DFT results

Calculations on a Cl atom occupying an O lattice site (Cl_O) (site 1 of 3) in huntite-type TbAl₃B₄O₁₂ (site fraction 1/24) with DFT (PBEsol) yield a substitutional energy of 6.1 eV.

Calculations on a P atom occupying a Ti lattice site (P_Ti) in anatase titanium(IV) oxide (site fraction 1/10) with vdW-DF2 yield a substitutional energy of 6.3 eV.